First-principles data

Calculations on Ga2AlPAs2 in Imm2, No. 44 with DFT-LDA yield a mean electron mass of 0.08 electron masses.

Calculations on a thin (001)-oriented layer of Cu2Al (~8 Å slab cut parallel to {0001} of the hexagonal parent structure, with Sn occupying the outermost Al sites) with r2SCAN meta-GGA yield a work function of 4.3 eV.

Calculations on the (10-10) surface of ScTiIr in P-62m (9.4 Å film) with PET-MAD-S 1.6 (machine-learned potential) yield a surface energy of 2.2 J/m².

Calculations on a neutral Ge vacancy (site 6 of 6) in Sn3Ge7Si2 in C2 (36-atom cell) with HSE06 hybrid DFT yield a density of states within about 0.4 eV of the Fermi level of 0.148 states/eV per atom.